At the PBEsol level, C2 Ga1 Ge1 V4 in P6̄m2, hexagonal shows a compression modulus of 196 GPa.
At the MACE-MPA-0 (machine-learned potential) level, Bi1 Ge1 Te2 in R3̄m, rhombohedral shows a compression modulus of 44 GPa.